DFT results

* ReMo3S6Te2 (space group P1, #1): r²SCAN+D3(BJ)-ATM+SOC average DOS within approximately ±0.4 eV of the Fermi level 0.236 states/eV per atom
* TaW2 (space group I4/mmm), V substituting for W, 1 in 18: PBEsol average DOS within approximately ±0.4 eV of the Fermi level 0.521 states/eV per atom
* Zr8CN7 (space group P4/mmm, #123), neutral nitrogen-site vacancy (site 1 of 4), simulation box of 32 atoms: HSEsol average DOS within approximately ±0.4 eV of the Fermi level 0.288 states/eV per atom
* VNb2ZrN4 (space group Pmm2, #25), antimony replacing niobium (site 1 of 2), 12.5% Sb-doped: HSE06 average DOS within approximately ±0.4 eV of the Fermi level 0.267 states/eV per atom
* Ta3Bi2S6 (space group P63/mcm), neutral He interstitial, 44-atom cell: GAM average DOS within approximately ±0.4 eV of the Fermi level 0.372 states/eV per atom
* Rh4CoRuMoTa (space group Amm2, #38): HISS+SOC average DOS within approximately ±0.4 eV of the Fermi level 0.428 states/eV per atom
* CuAg8 (space group P-3m1, #164), neutral copper-site vacancy, simulation box of 36 atoms: optPBE-vdW average DOS within approximately ±0.4 eV of the Fermi level 0.274 states/eV per atom
* MgCaBa (space group I4mm, #107), zinc replacing magnesium, on 1 of 9 sublattice sites: PBEsol average DOS within approximately ±0.4 eV of the Fermi level 1.076 states/eV per atom
* W2P3 (space group C2/m, #12), neutral phosphorus-site vacancy (site 1 of 3), simulation box of 30 atoms: HSE06 average DOS within approximately ±0.4 eV of the Fermi level 0.306 states/eV per atom
* GaAl4Zn3 (space group R-3m, #166): HISS average DOS within approximately ±0.4 eV of the Fermi level 0.262 states/eV per atom
* BiSn3Ag4Ba2 (space group P-4m2, #115): HSE06 average DOS within approximately ±0.4 eV of the Fermi level 0.403 states/eV per atom
* AgPd14Nb (space group P4/mmm, #123), platinum replacing palladium (site 1 of 5), on 1 of 28 sublattice sites: LDA average DOS within approximately ±0.4 eV of the Fermi level 1.138 states/eV per atom
* PbPd2Sc2 (space group P4/mbm, #127), zinc replacing lead, on 1 of 6 sublattice sites: HSE06 average DOS within approximately ±0.4 eV of the Fermi level 0.446 states/eV per atom
* Pt3SrSi2 (space group P6_3/mmc, #194): HSE06 (remark: doubtful) average DOS within approximately ±0.4 eV of the Fermi level 0.368 states/eV per atom
* cubic NbBaO3, zirconium replacing niobium, 25% Zr-doped: HSE06 average DOS within approximately ±0.4 eV of the Fermi level 0.224 states/eV per atom
* GaGd3O (space group Pm-3m, #221): r²SCAN-L (remark: doubtful: the average over energy may be far from the value at the Fermi level itself, and can even change the other way) average DOS within approximately ±0.4 eV of the Fermi level 1.226 states/eV per atom